First-principles data

With rSCAN, we obtain for Nb2SiC (P6_3/mmc) (remark: doubtful: it includes the strain energy of another functional's geometry) an E_form of -0.7 eV/atom.
Calculations on Mo6MnFeAl4C4 (Cm) (+1.6% uniaxial strain along [010]) with MACE-MPA-0 (machine-learned potential) yield a volume of 13 Å³/atom.
With DFT-r2SCAN, we obtain for In8As3Sb5 (C222) (-1.6% uniaxial strain along [100]) (remark: doubtful) a strain energy of 1.680 meV per atom.
With DFT-r2SCAN, we obtain for Ta3Cr2 (I4/mmm) (+3.6% biaxial strain in the (001) plane) a volume of 16 Å³/atom.